{"compound": "AlAs (aluminium arsenide)", "system": "vacancy–Be defect pair (VAs–BeAl), in its lowest form at each charge", "method": "HSE06", "remark": "not checked against measurements", "change in charged-state formation energy at E_F = VBM, q = +2, hydrostatic ΔV/V = -1.5% [meV]": 48, "change in charged-state formation energy at E_F = VBM, q = +2, hydrostatic ΔV/V = +1.5% [meV]": -53, "strain-induced change in formation energy of the defect in charge state +2 with the Fermi level at the valence band maximum, most favourable orientation, (001) biaxial strain of -2% [meV]": 172, "strain-induced change in formation energy of the defect in charge state +2 with the Fermi level at the valence band maximum, most favourable orientation, (001) biaxial strain of +2% [meV]": 142, "ΔE_form (-1% strain, uniaxial stress ∥ [110], q = +2, E_F at VBM, most stable orientation) [meV]": 131, "ΔE_form (+1% strain, uniaxial stress ∥ [110], q = +2, E_F at VBM, most stable orientation) [meV]": 36}
{"compound": "Si (elemental silicon)", "system": "Mn–Au defect pair (Mn_i–Au_Si), in its lowest form at each charge", "method": "HSE06", "change in charged-state formation energy at E_F = VBM, q = +1, hydrostatic ΔV/V = -1.5% [meV]": 114, "change in charged-state formation energy at E_F = VBM, q = +1, hydrostatic ΔV/V = +1.5% [meV]": -112, "strain-induced change in formation energy of the defect in charge state +1 with the Fermi level at the valence band maximum, most favourable orientation, (001) biaxial strain of -2% [meV]": 200, "strain-induced change in formation energy of the defect in charge state +1 with the Fermi level at the valence band maximum, most favourable orientation, (001) biaxial strain of +2% [meV]": -67, "ΔE_form (-1% strain, uniaxial stress ∥ [110], q = +1, E_F at VBM, most stable orientation) [meV]": 81, "ΔE_form (+1% strain, uniaxial stress ∥ [110], q = +1, E_F at VBM, most stable orientation) [meV]": -47}
{"compound": "monoclinic zirconium(IV) oxide", "system": "Ta–Ca defect pair (TaZr–CaZr), in its lowest form at each charge", "method": "HSE06", "remark": "the supercell may bias an open shell's anisotropy; not checked against measurements", "change in charged-state formation energy at E_F = VBM, q = -2, hydrostatic ΔV/V = -1.5% [meV]": 108, "change in charged-state formation energy at E_F = VBM, q = -2, hydrostatic ΔV/V = +1.5% [meV]": -83, "formation enthalpy change of the defect in charge state -2 with -2% equibiaxial strain in the (001) plane, Fermi energy at the valence-band edge [meV]": 398, "formation enthalpy change of the defect in charge state -2 with +2% equibiaxial strain in the (001) plane, Fermi energy at the valence-band edge [meV]": -316, "change in defect formation energy at -1% strain under uniaxial stress along [100], charge state -2, Fermi level at the VBM [meV]": 105, "change in defect formation energy at +1% strain under uniaxial stress along [100], charge state -2, Fermi level at the VBM [meV]": -106}
{"compound": "Ge (germanium)", "system": "vacancy–Sb defect pair (VGe–SbGe), in its lowest form at each charge", "method": "HSE06", "remark": "the spin is unsure", "change in charged-state formation energy at E_F = VBM, q = -1, hydrostatic ΔV/V = -1.5% [meV]": -70, "change in charged-state formation energy at E_F = VBM, q = -1, hydrostatic ΔV/V = +1.5% [meV]": 52, "strain-induced change in formation energy of the defect in charge state -1 with the Fermi level at the valence band maximum, most favourable orientation, (001) biaxial strain of -2% [meV]": -355, "strain-induced change in formation energy of the defect in charge state -1 with the Fermi level at the valence band maximum, most favourable orientation, (001) biaxial strain of +2% [meV]": -169, "ΔE_form (-1% strain, uniaxial stress ∥ [110], q = -1, E_F at VBM, most stable orientation) [meV]": -132, "ΔE_form (+1% strain, uniaxial stress ∥ [110], q = -1, E_F at VBM, most stable orientation) [meV]": -53}
{"compound": "ordered Hf0.5Zr0.5O2", "space_group": "Pc", "system": "Y–Y defect pair (YZr–YHf), an ordered alloy, in its lowest form at each charge", "method": "HSE06", "remark": "the pair may not be bound; not checked against measurements", "change in charged-state formation energy at E_F = VBM, q = -2, hydrostatic ΔV/V = -1.5% [meV]": 303, "change in charged-state formation energy at E_F = VBM, q = -2, hydrostatic ΔV/V = +1.5% [meV]": -284, "formation enthalpy change of the defect in charge state -2 with -2% equibiaxial strain in the (001) plane, Fermi energy at the valence-band edge [meV]": 499, "formation enthalpy change of the defect in charge state -2 with +2% equibiaxial strain in the (001) plane, Fermi energy at the valence-band edge [meV]": -440, "change in defect formation energy at -1% strain under uniaxial stress along [100], charge state -2, Fermi level at the VBM [meV]": 22, "change in defect formation energy at +1% strain under uniaxial stress along [100], charge state -2, Fermi level at the VBM [meV]": -20}
{"compound": "argutite (germanium(IV) oxide)", "system": "Al–Al defect pair (AlGe–AlGe), in its lowest form at each charge", "method": "HSE06", "remark": "the supercell may bias an open shell's anisotropy; not checked against measurements", "ΔE^f (q = 0, hydrostatic, ΔV/V_0 = -1.5%) [meV]": 19, "ΔE^f (q = 0, hydrostatic, ΔV/V_0 = +1.5%) [meV]": -24, "formation energy at -2% (001) biaxial strain relative to the unstrained crystal, q = 0 [meV]": 42, "formation energy at +2% (001) biaxial strain relative to the unstrained crystal, q = 0 [meV]": -38, "ΔE^f (q = 0, σ ∥ [100], ε = -1%) [meV]": 5, "ΔE^f (q = 0, σ ∥ [100], ε = +1%) [meV]": -6}
{"compound": "alpha-Al2O3", "space_group": "R-3c", "system": "Ca on Al's site next to Zn on Al's site, in its lowest form at each charge", "method": "HSE06", "remark": "the supercell may bias an open shell's anisotropy; not checked against measurements", "change in charged-state formation energy at E_F = VBM, q = -1, hydrostatic ΔV/V = -1.5% [meV]": 422, "change in charged-state formation energy at E_F = VBM, q = -1, hydrostatic ΔV/V = +1.5% [meV]": -417, "formation enthalpy change of the defect in charge state -1 with -2% equibiaxial strain in the (001) plane, Fermi energy at the valence-band edge [meV]": 945, "formation enthalpy change of the defect in charge state -1 with +2% equibiaxial strain in the (001) plane, Fermi energy at the valence-band edge [meV]": -1153, "ΔE_form (-1% strain, uniaxial stress ∥ [100], q = -1, E_F at VBM, most stable orientation) [meV]": 126, "ΔE_form (+1% strain, uniaxial stress ∥ [100], q = -1, E_F at VBM, most stable orientation) [meV]": -258}
{"compound": "4H-carborundum", "system": "Sc–Al defect pair (ScSi–AlSi), in its lowest form at each charge", "method": "HSE06", "remark": "the spin is unsure; not checked against measurements", "ΔE^f (q = 0, hydrostatic, ΔV/V_0 = -1.5%) [meV]": 269, "ΔE^f (q = 0, hydrostatic, ΔV/V_0 = +1.5%) [meV]": -265, "formation energy at -2% (001) biaxial strain relative to the unstrained crystal, q = 0 [meV]": 756, "formation energy at +2% (001) biaxial strain relative to the unstrained crystal, q = 0 [meV]": -799, "strain-induced shift in formation energy for the lowest-energy defect orientation, uniaxial stress along [100], -1% strain, q = 0 [meV]": 141, "strain-induced shift in formation energy for the lowest-energy defect orientation, uniaxial stress along [100], +1% strain, q = 0 [meV]": -165}
{"compound": "AlN (aluminium nitride)", "system": "Si–Sc defect pair (SiAl–ScAl), in its lowest form at each charge", "method": "HSE06", "remark": "not checked against measurements", "change in charged-state formation energy at E_F = VBM, q = -1, hydrostatic ΔV/V = -1.5% [meV]": 166, "change in charged-state formation energy at E_F = VBM, q = -1, hydrostatic ΔV/V = +1.5% [meV]": -175, "formation enthalpy change of the defect in charge state -1 with -2% equibiaxial strain in the (001) plane, Fermi energy at the valence-band edge [meV]": 418, "formation enthalpy change of the defect in charge state -1 with +2% equibiaxial strain in the (001) plane, Fermi energy at the valence-band edge [meV]": -602, "ΔE_form (-1% strain, uniaxial stress ∥ [100], q = -1, E_F at VBM, most stable orientation) [meV]": 64, "ΔE_form (+1% strain, uniaxial stress ∥ [100], q = -1, E_F at VBM, most stable orientation) [meV]": -122}
{"compound": "cassiterite (tin(IV) oxide)", "system": "Ta–Al defect pair (TaSn–AlSn), in its lowest form at each charge", "method": "HSE06", "remark": "not checked against measurements", "ΔE^f (q = 0, hydrostatic, ΔV/V_0 = -1.5%) [meV]": -197, "ΔE^f (q = 0, hydrostatic, ΔV/V_0 = +1.5%) [meV]": 186, "formation energy at -2% (001) biaxial strain relative to the unstrained crystal, q = 0 [meV]": -236, "formation energy at +2% (001) biaxial strain relative to the unstrained crystal, q = 0 [meV]": 181, "ΔE^f (q = 0, σ ∥ [100], ε = -1%) [meV]": -21, "ΔE^f (q = 0, σ ∥ [100], ε = +1%) [meV]": 23}
{"compound": "zinc-blende GaAs", "space_group": "F-43m", "system": "C on As's site next to interstitial Li, in its lowest form at each charge", "method": "HSE06", "ΔE^f (q = 0, hydrostatic, ΔV/V_0 = -1.5%) [meV]": -139, "ΔE^f (q = 0, hydrostatic, ΔV/V_0 = +1.5%) [meV]": 133, "formation energy shift for q = 0 under -2% in-plane biaxial strain on (001), energetically preferred orientation [meV]": -212, "formation energy shift for q = 0 under +2% in-plane biaxial strain on (001), energetically preferred orientation [meV]": 206, "strain-induced shift in formation energy for the lowest-energy defect orientation, uniaxial stress along [110], -1% strain, q = 0 [meV]": -55, "strain-induced shift in formation energy for the lowest-energy defect orientation, uniaxial stress along [110], +1% strain, q = 0 [meV]": 48}
{"compound": "GaN (gallium mononitride)", "system": "Zn–As defect pair (ZnGa–AsN), in its lowest form at each charge", "method": "HSE06", "remark": "not checked against measurements", "change in charged-state formation energy at E_F = VBM, q = -1, hydrostatic ΔV/V = -1.5% [meV]": 347, "change in charged-state formation energy at E_F = VBM, q = -1, hydrostatic ΔV/V = +1.5% [meV]": -340, "formation enthalpy change of the defect in charge state -1 with -2% equibiaxial strain in the (001) plane, Fermi energy at the valence-band edge [meV]": 609, "formation enthalpy change of the defect in charge state -1 with +2% equibiaxial strain in the (001) plane, Fermi energy at the valence-band edge [meV]": -747, "ΔE_form (-1% strain, uniaxial stress ∥ [100], q = -1, E_F at VBM, most stable orientation) [meV]": 63, "ΔE_form (+1% strain, uniaxial stress ∥ [100], q = -1, E_F at VBM, most stable orientation) [meV]": -146}
{"compound": "CuAu-I ordered In0.5Ga0.5As", "system": "vacancy–Si defect pair (VIn–SiIn), an ordered alloy, in its lowest form at each charge", "method": "HSE06", "remark": "the spin is unsure; not checked against measurements", "ΔE^f (q = 0, hydrostatic, ΔV/V_0 = -1.5%) [meV]": -228, "ΔE^f (q = 0, hydrostatic, ΔV/V_0 = +1.5%) [meV]": 202, "formation energy at -2% (001) biaxial strain relative to the unstrained crystal, q = 0 [meV]": -418, "formation energy at +2% (001) biaxial strain relative to the unstrained crystal, q = 0 [meV]": 294, "ΔE_form (-1% strain, uniaxial stress ∥ [100] of tetragonal cell, q = 0, most stable orientation) [meV]": -131, "ΔE_form (+1% strain, uniaxial stress ∥ [100] of tetragonal cell, q = 0, most stable orientation) [meV]": 42}
{"compound": "zinc-blende GaP", "space_group": "F-43m", "system": "Cd on Ga's site next to S on P's site, in its lowest form at each charge", "method": "HSE06", "remark": "not checked against measurements", "ΔE^f (q = 0, hydrostatic, ΔV/V_0 = -1.5%) [meV]": 77, "ΔE^f (q = 0, hydrostatic, ΔV/V_0 = +1.5%) [meV]": -76, "formation energy shift for q = 0 under -2% in-plane biaxial strain on (001), energetically preferred orientation [meV]": 107, "formation energy shift for q = 0 under +2% in-plane biaxial strain on (001), energetically preferred orientation [meV]": -126, "strain-induced shift in formation energy for the lowest-energy defect orientation, uniaxial stress along [110], -1% strain, q = 0 [meV]": 24, "strain-induced shift in formation energy for the lowest-energy defect orientation, uniaxial stress along [110], +1% strain, q = 0 [meV]": -33}
{"compound": "rhombohedral lanthanum aluminium oxide", "space_group": "R-3c", "system": "substitutional Co impurity at the Al site (CoAl), in its lowest form at each charge", "method": "HSE06", "remark": "rough, as the host's stress is far from linear; the supercell may bias an open shell's anisotropy; a doubtful electronic state; not checked against measurements", "change in charged-state formation energy at E_F = VBM, q = -1, hydrostatic ΔV/V = -1.5% [meV]": 174, "change in charged-state formation energy at E_F = VBM, q = -1, hydrostatic ΔV/V = +1.5% [meV]": -170, "formation enthalpy change of the defect in charge state -1 with +2% equibiaxial strain in the (001) plane, Fermi energy at the valence-band edge [meV]": -500, "change in defect formation energy at -1% strain under uniaxial stress along [100], charge state -1, Fermi level at the VBM [meV]": -50, "change in defect formation energy at +1% strain under uniaxial stress along [100], charge state -1, Fermi level at the VBM [meV]": -79}
{"compound": "cubic BAs", "space_group": "F-43m", "system": "Be on B's site next to Si on B's site, in its lowest form at each charge", "method": "HSE06", "remark": "not checked against measurements", "ΔE^f (q = 0, hydrostatic, ΔV/V_0 = -1.5%) [meV]": 261, "ΔE^f (q = 0, hydrostatic, ΔV/V_0 = +1.5%) [meV]": -255, "formation energy shift for q = 0 under -2% in-plane biaxial strain on (001), energetically preferred orientation [meV]": 509, "formation energy shift for q = 0 under +2% in-plane biaxial strain on (001), energetically preferred orientation [meV]": -529, "strain-induced shift in formation energy for the lowest-energy defect orientation, uniaxial stress along [110], -1% strain, q = 0 [meV]": 117, "strain-induced shift in formation energy for the lowest-energy defect orientation, uniaxial stress along [110], +1% strain, q = 0 [meV]": -132}
{"compound": "alpha-quartz silicon(IV) oxide", "system": "vacancy–Zr defect pair (VSi–ZrSi), in its lowest form at each charge", "method": "HSE06", "remark": "not checked against measurements", "ΔE^f (q = 0, hydrostatic, ΔV/V_0 = -1.5%) [meV]": 9, "ΔE^f (q = 0, hydrostatic, ΔV/V_0 = +1.5%) [meV]": -10, "formation energy at -2% (001) biaxial strain relative to the unstrained crystal, q = 0 [meV]": 109, "formation energy at +2% (001) biaxial strain relative to the unstrained crystal, q = 0 [meV]": -143, "strain-induced shift in formation energy for the lowest-energy defect orientation, uniaxial stress along [100], -1% strain, q = 0 [meV]": 13, "strain-induced shift in formation energy for the lowest-energy defect orientation, uniaxial stress along [100], +1% strain, q = 0 [meV]": -61}
{"compound": "monoclinic hafnium(IV) oxide", "space_group": "P2_1/c", "system": "Cu–Sn defect pair (Cu_i–Sn_Hf), in its lowest form at each charge", "method": "HSE06", "remark": "not checked against measurements", "change in charged-state formation energy at E_F = VBM, q = -1, hydrostatic ΔV/V = -1.5% [meV]": 369, "change in charged-state formation energy at E_F = VBM, q = -1, hydrostatic ΔV/V = +1.5% [meV]": -358, "formation enthalpy change of the defect in charge state -1 with -2% equibiaxial strain in the (001) plane, Fermi energy at the valence-band edge [meV]": 641, "formation enthalpy change of the defect in charge state -1 with +2% equibiaxial strain in the (001) plane, Fermi energy at the valence-band edge [meV]": -703, "change in defect formation energy at -1% strain under uniaxial stress along [100], charge state -1, Fermi level at the VBM [meV]": 142, "change in defect formation energy at +1% strain under uniaxial stress along [100], charge state -1, Fermi level at the VBM [meV]": -146}
{"compound": "MgO (magnesium monoxide)", "system": "Li–Ga defect pair (LiMg–GaMg), in its lowest form at each charge", "method": "HSE06", "remark": "the pair may not be bound; not checked against measurements", "change in charged-state formation energy at E_F = VBM, q = -2, hydrostatic ΔV/V = -1.5% [meV]": 255, "change in charged-state formation energy at E_F = VBM, q = -2, hydrostatic ΔV/V = +1.5% [meV]": -253, "strain-induced change in formation energy of the defect in charge state -2 with the Fermi level at the valence band maximum, most favourable orientation, (001) biaxial strain of -2% [meV]": 347, "strain-induced change in formation energy of the defect in charge state -2 with the Fermi level at the valence band maximum, most favourable orientation, (001) biaxial strain of +2% [meV]": -528, "ΔE_form (-1% strain, uniaxial stress ∥ [110], q = -2, E_F at VBM, most stable orientation) [meV]": 33, "ΔE_form (+1% strain, uniaxial stress ∥ [110], q = -2, E_F at VBM, most stable orientation) [meV]": -213}
{"compound": "zircon (ZrSiO4)", "system": "H–Al defect pair (H_i–Al_Si), in its lowest form at each charge", "method": "HSE06", "remark": "the supercell may bias an open shell's anisotropy; not checked against measurements", "change in charged-state formation energy at E_F = VBM, q = +1, hydrostatic ΔV/V = -1.5% [meV]": 129, "change in charged-state formation energy at E_F = VBM, q = +1, hydrostatic ΔV/V = +1.5% [meV]": -127, "formation enthalpy change of the defect in charge state +1 with -2% equibiaxial strain in the (001) plane, Fermi energy at the valence-band edge [meV]": 150, "formation enthalpy change of the defect in charge state +1 with +2% equibiaxial strain in the (001) plane, Fermi energy at the valence-band edge [meV]": -105, "ΔE_form (-1% strain, uniaxial stress ∥ [100], q = +1, E_F at VBM, most stable orientation) [meV]": 31, "ΔE_form (+1% strain, uniaxial stress ∥ [100], q = +1, E_F at VBM, most stable orientation) [meV]": -32}
{"compound": "ZnTe (zinc telluride)", "system": "substitutional Ge impurity at the Zn site (GeZn), in its lowest form at each charge", "method": "HSE06", "remark": "not checked against measurements", "change in charged-state formation energy at E_F = VBM, q = +1, hydrostatic ΔV/V = -1.5% [meV]": 64, "change in charged-state formation energy at E_F = VBM, q = +1, hydrostatic ΔV/V = +1.5% [meV]": -62, "formation enthalpy change of the defect in charge state +1 with -2% equibiaxial strain in the (001) plane, Fermi energy at the valence-band edge [meV]": 133, "formation enthalpy change of the defect in charge state +1 with +2% equibiaxial strain in the (001) plane, Fermi energy at the valence-band edge [meV]": 16, "change in defect formation energy at -1% strain under uniaxial stress along [110], charge state +1, Fermi level at the VBM [meV]": 66, "change in defect formation energy at +1% strain under uniaxial stress along [110], charge state +1, Fermi level at the VBM [meV]": 4}
{"compound": "ZnO (zinc monoxide)", "system": "substitutional Ir impurity at the Zn site (IrZn), in its lowest form at each charge", "method": "HSE06", "remark": "not checked against measurements", "change in charged-state formation energy at E_F = VBM, q = +1, hydrostatic ΔV/V = -1.5% [meV]": 124, "change in charged-state formation energy at E_F = VBM, q = +1, hydrostatic ΔV/V = +1.5% [meV]": -125, "formation enthalpy change of the defect in charge state +1 with -2% equibiaxial strain in the (001) plane, Fermi energy at the valence-band edge [meV]": 342, "formation enthalpy change of the defect in charge state +1 with +2% equibiaxial strain in the (001) plane, Fermi energy at the valence-band edge [meV]": -336, "ΔE_form (-1% strain, uniaxial stress ∥ [100], q = +1, E_F at VBM, most stable orientation) [meV]": 50, "ΔE_form (+1% strain, uniaxial stress ∥ [100], q = +1, E_F at VBM, most stable orientation) [meV]": -59}
{"compound": "cubic yttrium sesquioxide", "space_group": "Ia-3", "system": "substitutional Sb impurity at the Y site (SbY), in its lowest form at each charge", "method": "HSE06", "remark": "not checked against measurements", "change in charged-state formation energy at E_F = VBM, q = -2, hydrostatic ΔV/V = -1.5% [meV]": 201, "change in charged-state formation energy at E_F = VBM, q = -2, hydrostatic ΔV/V = +1.5% [meV]": -202, "strain-induced change in formation energy of the defect in charge state -2 with the Fermi level at the valence band maximum, most favourable orientation, (001) biaxial strain of -2% [meV]": 166, "strain-induced change in formation energy of the defect in charge state -2 with the Fermi level at the valence band maximum, most favourable orientation, (001) biaxial strain of +2% [meV]": -440, "ΔE_form (-1% strain, uniaxial stress ∥ [110], q = -2, E_F at VBM, most stable orientation) [meV]": 12, "ΔE_form (+1% strain, uniaxial stress ∥ [110], q = -2, E_F at VBM, most stable orientation) [meV]": -88}
{"compound": "β-Ga2O3", "space_group": "C2/m", "system": "Mg on Ga's site next to Si on Ga's site, in its lowest form at each charge", "method": "HSE06", "remark": "not checked against measurements", "ΔE^f (q = 0, hydrostatic, ΔV/V_0 = -1.5%) [meV]": -34, "ΔE^f (q = 0, hydrostatic, ΔV/V_0 = +1.5%) [meV]": 28, "formation energy at -2% (001) biaxial strain relative to the unstrained crystal, q = 0 [meV]": -30, "formation energy at +2% (001) biaxial strain relative to the unstrained crystal, q = 0 [meV]": 7, "ΔE^f (q = 0, σ ∥ [100], ε = -1%) [meV]": 9, "ΔE^f (q = 0, σ ∥ [100], ε = +1%) [meV]": -11}
{"compound": "rock-salt titanium(IV) carbide", "system": "substitutional Be impurity at the Ti site (BeTi)", "method": "PBEsol", "remark": "not checked against measurements", "change in defect formation energy at -1.5% volumetric strain under hydrostatic deformation [meV]": -44, "change in defect formation energy at +1.5% volumetric strain under hydrostatic deformation [meV]": 34, "formation energy shift under +2% in-plane biaxial strain on (001) [meV]": 5, "formation energy relative to the unstrained crystal at -1% strain under [100] uniaxial stress [meV]": -29, "formation energy relative to the unstrained crystal at +1% strain under [100] uniaxial stress [meV]": 6}
{"compound": "β-trisilicon tetranitride", "space_group": "P6_3/m", "system": "C–Al defect pair (CSi–AlSi), in its lowest form at each charge", "method": "HSE06", "remark": "the supercell may bias an open shell's anisotropy; not checked against measurements", "ΔE^f (q = 0, hydrostatic, ΔV/V_0 = -1.5%) [meV]": -12, "ΔE^f (q = 0, hydrostatic, ΔV/V_0 = +1.5%) [meV]": -1, "formation energy at -2% (001) biaxial strain relative to the unstrained crystal, q = 0 [meV]": 221, "formation energy at +2% (001) biaxial strain relative to the unstrained crystal, q = 0 [meV]": -357, "strain-induced shift in formation energy for the lowest-energy defect orientation, uniaxial stress along [100], -1% strain, q = 0 [meV]": -64, "strain-induced shift in formation energy for the lowest-energy defect orientation, uniaxial stress along [100], +1% strain, q = 0 [meV]": -122}